First-principles data

[r²SCAN+rVV10] a 5-layer stack of GaSe in AbbA BccB AbbA BccB AbbA stacking, sites lettered from the bottom, anions in capitals (remark: not checked against measurements): conduction band minimum relative to the vacuum above (at Γ) = -3.795 eV, share of the conduction band minimum on layer 1 from the bottom = 13 %, share of the conduction band minimum on layer 2 from the bottom = 23 %, share of the conduction band minimum on layer 3 from the bottom = 27 %, share of the conduction band minimum on layer 4 from the bottom = 23 %, share of the conduction band minimum on layer 5 from the bottom = 13 %
[ωB97X-D3(BJ)] product complex of the gas-phase reaction Si(OCH3)3(CH2CH2CH3) + Si(OH)3(Si(OH)3) → Si(OCH3)2(Si(OH)3)(CH2CH2CH3) + Si(OH)3(OCH3), singlet; second reactant: a molecular model of an oxygen vacancy, which is an Si-Si bond; surface modeled: silica: Si-O distance (bond that the reaction forms) = 1.64 Å, Si-O Mayer bond order (bond that the reaction forms) = 1.08
[rev-vdW-DF2] reaction RuO(cod)* → RuO* + cod* on Ru(0001), cod: 1,5-cyclooctadiene (remark: this method puts whole depositions too far uphill): reaction energy (each species adsorbed separately) = 0.22 eV
[ωB97X-D3(BJ)] activated complex in the gas-phase protolytic reaction between TaCl₅ and N₂H₄ that yields Ta(NH₂NH)Cl₄ and HCl, step 2 of 2 on the singlet surface: H-Cl distance (bond that the reaction forms) = 1.67 Å, H-Cl Mayer bond order (bond that the reaction forms) = 0.48
[ωB97M-V//ωB97X-D3(BJ)] gas-phase dissociation InH(OtBu)⁻ → In(OtBu) + H⁻ (remark: not checked against measurements): dissociation energy at 0 K = 2.02 eV
[PBEsol on r²SCAN+rVV10 geometries] indium-doped TiO₂ anatase with interstitial hydrogen (1 In in place of Ti and 1 H_int in 8 formula units), lowest-energy configuration found, zero stress, space group Cm, ideal anatase axes with a ≤ b (remark: not checked against measurements): mean Born effective charge of O along a = -3.14 e, mean Born effective charge of O along b = -2.82 e, mean Born effective charge of O along c = -2.66 e, mean Born effective charge of H along a = 0.79 e, mean Born effective charge of H along b = 0.38 e, mean Born effective charge of H along c = 0.37 e
[r²SCAN ΔSCF on HSE06+D3(BJ) geometries] amorphous Al₂O₃ on the (001) surface of SnO, mean line of the regular O atoms inside the amorphous Al2O3 in a stack (remark: one small model of the interface; includes this model's interface dipole): core-level O 1s binding energy (from the valence band maximum of SnO, calibrated to one measured line) = 531.87 eV
[DFT-r2SCAN] H interstitial in amorphous Ga-Zn-O (Ga:Zn = 1:1), charge: -1, species: hydroxyl, metal neighbors of O: Zn 2.01 Å, Ga 2.03 Å, Zn 2.07 Å, H to next O: 1.55 Å (remark: a learned potential made the glass; this method's wavenumbers just missed their lab check): harmonic O-H stretch wavenumber = 2748 cm-1, O-H bond length = 1.015 Å, Bader charge of H = 0.63 e